First-principles data

1. H interstitial near SiO2 on both polar faces of Al0.25Ga0.75N, in Al0.25Ga0.75N, 4.8 Å from interface 2 on its N face (000-1) facing SiO2, relaxed with 1 N bond(s) at charge +1 and 3 Al bond(s) at charge -1: HSE06 (remark: one site in one model) total spin magnetic moment (q = 0) 1 μB, IAO charge on the hydrogen atom (q = 0) 0.03 e, peak single-atom spin from Hirshfeld population analysis, on H, in the 0 charge state 0.32 μB